According to GGA-PBEsol, Cu₂ZnTiS₂Se₂ (Fmm2) has a bulk elastic modulus of 80 GPa.
According to PET-MAD-S 1.6 (machine-learned potential), Cd₅HgTe₆ (P3m1) (remark: without LO-TO splitting) has a top zone-centre optical mode of 160 cm-1.
At the r²SCAN level, Ga2SiS (I-42d) (+1% uniaxial strain along [100]) shows a calculated lowest direct bandgap of 1.828 eV.
According to GGA-PBEsol, ordered Sc₀.₅Ga₀.₅N (Cm) (-1% [010] uniaxial strain) (remark: without LO-TO splitting) has a top zone-centre optical mode of 700 cm-1.
According to B1WC, MgCdS2 (R3m) (+0.5% uniaxial strain along [0001]) has a calculated lowest direct bandgap of 2.838 eV.
According to PET-OMAD-S (machine-learned potential), Si3C2 (Cm) (-0.8% biaxial strain in the (001) plane) has an elastic strain energy of 1.208 meV per atom and an avg. in-plane stress (+ = tension) of -2.042 GPa.
At the HSE level, Cd₂HgS₃ (Cmc2₁) shows a calculated lowest direct bandgap of 1.620 eV.
At the HSEsol+SOC level, La₂CdCuSi₂ (P-6m2) shows a volume per atom of 23 Å³/atom.
At the r²SCAN level, ordered Ca₂SnSe₂.₅S₀.₅ (C2) shows a volume per atom of 26 Å³/atom.
At the r²SCAN level, Sr₂CaAl (P4/mmm) shows a phonon-limited basal-plane resistivity at room temperature of 36.47 μΩ·cm, a phonon-induced electrical resistivity in the c direction at room temperature of 30.14 μΩ·cm, an electron-phonon coupling constant λ of 0.373 and an electronic MFP λe (T = 300 K) of 8.054 nm.
At the HSE level, VTaP₂ (Pmc2₁) shows a D(E) averaged from about 0.2 eV below to about 0.2 eV above EF of 0.279 states/eV per atom.
In the lab, YScO3 (phase not stated) shows a band gap of 5.8 eV (film, co-sputtered on Ge). According to DFT-LDA, YScO3 (Imma) has a calculated electronic band gap of 3.5 eV.
At the GW (G0W0@r²SCAN) level, RbCrF₆ (R-3) ((0001)-plane biaxial strain: -2.4%) shows a calculated electronic band gap of 3.2 eV.
According to PET-MAD-S 1.6 (machine-learned potential), V3C2Si (P63/mmc) has an enthalpy of formation of -0.6 eV atom⁻¹.
At the B3PW91 level, Hf₂SnPbO₈ (C2) shows a calculated electronic band gap of 3.8 eV.
At the HISS level, HfAg5 (P4/mmm) shows a D(E) averaged from about 0.2 eV below to about 0.2 eV above EF of 0.447 states/eV per atom.
At the MACE-MPA-0 (machine-learned potential) level, ordered In₀.₆₂₅Al₀.₃₇₅P (Cm) shows a Voigt–Reuss–Hill shear modulus of 35.15 GPa, a VRH Young's modulus of 92.01 GPa, a Voigt-Reuss-Hill Poisson ratio ν_VRH of 0.309, a Vickers hardness (empirical model) of 5.307 GPa, a speed of sound (longitudinal, polycrystalline) of 5.734 km s⁻¹ and a polycrystalline shear wave velocity of 3.016 km s⁻¹.
At the GGA-PBEsol level, CdZn₅S₃Te₃ (P3m1) shows a Voigt–Reuss–Hill shear modulus of 22.74 GPa, a VRH Young's modulus of 60.14 GPa, a C11 of 85.62 GPa, a C12 of 41.94 GPa, a C13 of 34.90 GPa and a C33 of 115.3 GPa.
At the optB88-vdW level, RbAg₂AuS₂ (C2/m) ((010)-plane biaxial strain: +0.8%) (remark: doubtful: it relaxed to a cell whose proportions differ from the given one's by over 8%) shows an elastic strain energy of 0.239 meV per atom and an avg. in-plane stress (+ = tension) of 0.185 GPa.
At the HISS level, ScSbS₂ (C2/c) shows a calculated electronic band gap of 0.0 eV.
According to PET-OMAD-S+D3(BJ) (machine-learned potential), HfSn2S6 (R-3) (at 1.5 GPa) has a volume per atom of 20 Å³/atom.
According to GGA-PBEsol, RbYSTe (R3m) has an electron effective mass m* of 0.50 m_e.
At the MACE-MPA-0 (machine-learned potential) level, Sc₃TiZn₄ (P4/mmm) shows a lowest optical phonon frequency at Γ (imaginary shown as negative) of 82.95 cm-1.
According to r²SCAN-L, Ni₂Al (Cmc2₁) (2.5 GPa) has a volume per atom of 12 Å³/atom.